Simulation summary

At the ωB97M-V//ωB97X-D3(BJ) level, gaseous PdI⁻ (anion of: palladium monoiodide) shows a ground-state multiplicity of 1.